DFT results

Hf5Al2C3 in R-3m, point defect Br_i
functional: r²SCAN
change of the cell's net moment with one Br atom added: 0.00 μB